First-principles data

| Formula | Space group | System | Theory | Remark | Result |
|---|---|---|---|---|---|
| Ti2MoAl3 | Cmmm, no. 65 | (100) face, 4.1 Å film | GGA-PBEsol | - | N(E) within ~0.2 eV of EF 1.065 states/eV per atom |
| CaMg3 | P63/mmc, no. 194 | - | TM | - | N(E) within ~0.2 eV of EF 0.609 states/eV per atom |
| TiPt2 | Immm, no. 71 | (010) face, 9.4 Å film | r²SCAN+SOC | - | N(E) within ~0.2 eV of EF 0.932 states/eV per atom |
| Sb4Se3Te3 | Immm | (100) surface, 8.5 Å film | BLYP | doubtful | N(E) within ~0.2 eV of EF 0.388 states/eV per atom |
| MoCo5 | P-62m, no. 189 | (10-10) face, 3.8 Å film | r²SCAN | - | N(E) within ~0.2 eV of EF 1.015 states/eV per atom; spin polarization around the Fermi energy -26.94 %; maximum spin magnetic moment on a single atom 2.079 μB |
| CoPt | I41/amd, no. 141 | (001) face, 9.4 Å film | r²SCAN | - | N(E) within ~0.2 eV of EF 0.742 states/eV per atom; spin polarization around the Fermi energy -74.74 %; maximum spin magnetic moment on a single atom 2.205 μB |
| Mg3Ir2PdIn3 | P-62m | (10-10) surface, 19.9 Å film | r²SCAN-L | - | N(E) within ~0.2 eV of EF 0.408 states/eV per atom |
| CaY4Pt5 | - | (101)-oriented film, about 10 Å thick ({510} on the underlying cubic axes), with Pd for the outermost Pt | N12 | - | N(E) within ~0.2 eV of EF 0.591 states/eV per atom |
| Hf2IrSi2 | Immm | (100) surface, 7.5 Å film | TM | - | N(E) within ~0.2 eV of EF 0.698 states/eV per atom |
| YTi2Co2 | I4/mmm, no. 139 | (100) face, 8.2 Å film | r²SCAN+rVV10 | - | N(E) within ~0.2 eV of EF 1.108 states/eV per atom |
| NiSn3 | P63/m, no. 176 | - | DFT-LDA | - | N(E) within ~0.2 eV of EF 0.357 states/eV per atom |
| AlB2-type ScB2 | - | - | vdW-DF3-opt2 | - | N(E) within ~0.2 eV of EF 0.313 states/eV per atom; ⟨vF⟩ 5.929 10⁵ m/s |